Calculated properties

Task: estimate the DFT (r2SCAN) result for K4RbCsTe2H2 (I4/mmm) (-4.5% uniaxial strain along [110]).
Answer: mean ε_trans 1.034 %

Task: estimate the DFT (r2SCAN) result for WTa4 (R-3m) (-4.5% uniaxial strain along [11-20]).
Answer: mean ε_trans 1.770 %